Simulation summary

t-zirconium oxide, +2% biaxial strain parallel to (100); PBEsol; lowest optical phonon at the zone centre (negative if imaginary): -36.00 cm⁻¹
ScNb₂Si₂ (#127); HSE06; volume: 16.3 Å³ per atom
ordered Hf₀.₅Zr₀.₅SnTe₄ (#119); r2SCAN+SOC; formation energy: -0.37 eV per atom
BaLaZn₂Si₂ (#164); r²SCAN; volume: 24.6 Å³ per atom
P₂OS₂ (#36); rVV10; lowest optical phonon at the zone centre (negative if imaginary): 50.64 cm⁻¹
NbRuNiAl (#119); LDA; formation energy: -0.44 eV per atom
zinc indium selenide (ZnIn₂Se₄) (#160); r2SCAN+D4; calculated band gap: 0.32 eV [measured: ZnIn2Se4 (defect chalcopyrite, I-4): band gap = 1.82 eV (photoelectric)]
Mg5STe4 (Imm2); LDA; mean electron effective mass: 0.20 electron masses